- rhombohedral CaSrCsO6Cl (R3): r²SCAN-L (remark: doubtful) m_h* (harmonic average over directions) 5.081 m₀
- monoclinic CdGeO2 (Cm): vdW-DF-C09 m_h* (harmonic average over directions) 0.816 m₀
- triclinic C3Se8 (P-1): rev-vdW-DF2 (remark: doubtful) m_h* (harmonic average over directions) 0.942 m₀
- monoclinic In2CaSiO6 (Cc), under 8 GPa pressure: r2SCAN (remark: doubtful) m_h* (harmonic average over directions) 2.164 m₀
- BaCrO4 (I41/a): mTASK m_h* (harmonic average over directions) 2.623 m₀
- SrCaSnGeSe4 (P1): r²SCAN+rVV10 (remark: doubtful) m_h* (harmonic average over directions) 0.504 m₀
- tetragonal Mg2CaP2 (I4/mmm): LMBJ m_h* (harmonic average over directions) 0.489 m₀
- orthorhombic nitrogen (Immm), under 4.5 GPa pressure: LDA m_h* (harmonic average over directions) 2.804 m₀
- triclinic C2H7N3O2 (P-1): r²SCAN+D3(BJ) (remark: doubtful) m_h* (harmonic average over directions) 3.456 m₀
- orthorhombic Ge2HfSiO8 (Pmmm), with the lattice vectors of Ge2TiSiO8: TPSS m_h* (harmonic average over directions) 1.630 m₀
- monoclinic C2H6O6 (P21/c), under 6 GPa pressure: LDA m_h* (harmonic average over directions) 1.578 m₀
- trigonal HfGeSi2O8 (P3), ε_biax = +1.6% in the (0001) plane: PBEsol (remark: doubtful) m_h* (harmonic average over directions) 2.352 m₀